Simulation summary

Boltzmann equation in r²SCAN gives monoclinic Cu₂HgSiSeS₃ [Cm, #8] a relative coherence contribution to the lattice thermal conductivity at 300 K (r2SCAN) of 8.40 %, a highest-to-lowest directional ratio of lattice thermal conductivity κl at 300 K obtained by solving the BTE with r2SCAN force constants of 1.94, a r2SCAN BTE phonon thermal conductivity κph in the direction of poorest heat conduction at 300 K of 0.82 W m-1 K-1, a mode-averaged phonon linewidth normalized by frequency at 300 K with the r2SCAN meta-GGA of 4.2 % and a directionally averaged lattice thermal conductivity κL at 300 K from the r2SCAN phonon BTE of 1.33 W m-1 K-1.
r²SCAN predicts that tetragonal Zr₄CuGa [I422, #97] has a mass density of 7.03 g/cm³, an energy above the convex hull of competing phases of 18 meV atom⁻¹ and a density of states at the Fermi energy of 0.85 per eV per atom.
Boltzmann equation in r²SCAN, with S's mass set to 79 predicts that trigonal TlPt₂S₃ [P3̄m1, #164] (temperature: 300, mass of: S, mass: 79.0) has an off-diagonal share of the phonon thermal conductivity at 300 K from r2SCAN Boltzmann transport with one atomic species assigned a different mass of 6.66 %, a r2SCAN BTE 4ph share of heat-carrying phonon scattering at T = 300 K with mass substitution on one element of 12.6 %, a mean free path above which phonons carry half of the heat at 300 K (Boltzmann transport equation, r²SCAN, altered mass for one element) of 14.4 nm, a κph,a (300 K, r2SCAN BTE, modified mass for one atomic species) of 3.14 W m-1 K-1, a b-direction κph at 300 K from the Peierls–Boltzmann equation at the r²SCAN level, with one element assigned a different atomic mass of 3.14 W m-1 K-1 and a κL along c at 300 K (r2SCAN BTE, mass of one atomic species changed) of 0.33 W m-1 K-1.
r²SCAN predicts that triclinic Er₂CuGe₄O₁₂ [P1̄, #2] has a Λ50 at 300 K (phonon BTE, r2SCAN) of 33.6 nm and a relative weight of four-phonon processes in the scattering of heat-conducting phonons at 300 K (r2SCAN Boltzmann transport) of 13.7 %.